Ti(N(CH3)2)2NCl adsorbed on N/Ti-terminated TiN(100); rev-vdW-DF2; shortest Ti-N distance (adsorbate Ti, surface N) 1.97 Å; d$_{min}$(Ti_ads-Ti_surf) 2.77 Å; shortest N-Ti distance (adsorbate N, surface Ti) 1.83 Å; shortest Cl-Ti distance (adsorbate Cl, surface Ti) 2.56 Å; maximum Ti-N bond length within the adsorbate 2.19 Å; intra-adsorbate C–N bond length 1.47 Å
Be$_{2}$Cu (Fd$\bar{3}$m), structure optimized with r2SCAN; LAK; average Fermi velocity 9.37 ×10⁵ m/s
bare W(110), reaction Hf(NEtMe)4 → C12H31HfN4* + H* (by C-H scission; Hf(NEtMe)4 = tetrakis(ethylmethylamido)hafnium) at a full inhibitor layer of butanal (bound by butanal → C4H7O* + ½ H2; 4.0 per nm²), 1.48 nm² cell; r2SCAN+rVV10 (remark: not checked against measurements); ΔE$_{rxn}$ (separated reactants → adsorbed products) 0.75 eV
non-crystalline SiO$_{2}$, one Cl2 molecule, most stable location in one simulation box, center-to-nearest-atom distance in undisturbed glass: 3.34 Å, shortest contact: Cl···O 2.79 Å; r2SCAN on r2SCAN+rVV10 geometries (remark: not checked against measurements; a learned potential made the glass); gas insertion energy E$_{ins}$ (w.r.t. the free gas, negative for binding) -0.24 eV